scalar-relativistic ωB97M-V gives an isolated pair of neutral In and Re atoms (lowest electronic state found, head-on collision, by centre-of-mass energy) (remark: not checked against measurements; lacks spin-orbit coupling, which matters here) a closest-approach distance at 1 eV of 2.212 Å, a closest-approach distance at 3 eV of 2.042 Å, a closest-approach distance at 10 eV of 1.798 Å, a closest-approach distance at 30 eV of 1.539 Å and a closest-approach distance at 100 eV of 1.241 Å.